GaAs (F-43m) with Mg on 6.25% of the Ga sites (1.4×10²¹ cm⁻³), periodic array of neutral dopants, at the undoped r2SCAN lattice, no spin-orbit coupling | LAK on r2SCAN geometries (remark: not checked against measurements) | p/N$_A$: 1
2H-MoS$_2$ (P63/mmc) substitutionally doped with vanadium to 3.7×10²⁰ cm⁻³ (2% of the molybdenum sites), ordered uncharged dopants in a bulk layered crystal, r2SCAN+rVV10-optimized lattice of the undoped material, spin-orbit effects ignored | r2SCAN on r2SCAN+rVV10 geometries (remark: not checked against measurements) | p/N$_A$: 1
Si3Ge (P-4m2) with Al on 1.04% of the Si sites (3.8×10²⁰ cm⁻³), ordered alloy, periodic array of neutral dopants, site beside 2 Si and 2 Ge, at the undoped r2SCAN lattice, site symmetry mm2, no spin-orbit coupling | TASK on r2SCAN geometries (remark: not checked against measurements; another form is close in energy, and other methods may prefer it) | p/N$_A$: 1
2H-MoS$_2$ (P63/mmc) substitutionally doped with arsenic to 3.7×10²⁰ cm⁻³ (1% of the sulfur sites), ordered uncharged dopants in a bulk layered crystal, r2SCAN+rVV10-optimized lattice of the undoped material, spin-orbit effects ignored | r2SCAN on r2SCAN+rVV10 geometries (remark: not checked against measurements) | p/N$_A$: 1